Simulation summary

HfZrAgH3 in P4/nmm, (001) surface
functional: RPBE
H adsorption energy (RPBE): 0.02 eV
N adsorption energy (RPBE): -0.47 eV
ΔE_H* − ΔE_N* (RPBE): 0.49 eV